Calculated properties

bare germanium (001) wafer surface, 2×1 reconstructed, neutral In atom on Ge's site, 1.28 nm² surface cell by r²SCAN+rVV10 (remark: includes a rearrangement of the surface) -> mean length of the In atom's bonds to the host (in the third atomic layer (under a dimer row)) 2.81 Å
AlN(101̄0) surface without adsorbates, reaction In (adatom) + Al (top layer) → In (top layer) + Al (adatom) (incorporation of an adatom), 1.23 nm² surface cell by r²SCAN+rVV10 -> mean length of the In atom's bonds to the host (as an adatom) 3.01 Å